{"compound": "Au2CdSiS3Te", "space_group": "Cm", "method": "DFT (PBEsol)", "remark": "doubtful: it relaxed to a cell whose proportions differ from the given one's by over 8%", "volume [Å³/atom]": 22.7}
{"compound": "Ba2AlBiO6", "space_group": "Fm-3m", "method": "WC", "energy of formation [eV/atom]": -2.36}
{"compound": "Ti8Fe2ZnCd", "space_group": "I4/mmm", "method": "DFT (PBEsol)", "bulk modulus [GPa]": 135}
{"compound": "CdSiN2", "space_group": "I-42d", "system": "at 15 GPa", "method": "GLLB-SC", "computed smallest direct gap [eV]": 3.961}